First-principles data

When aluminum at the Σ3 (111) coherent twin boundary with a [1-10] tilt axis in fcc iridium (dopant on Ir site, 1.3 dopant atoms/nm²) is calculated with DFT (r2SCAN), the shortest Al-Ir contact is 2.71 Å, the Bader-analysis charge state of the aluminum solute (negative = electrons gained) is 2.31 e and the expansion normal to the boundary relative to the clean boundary is -0.01 Å.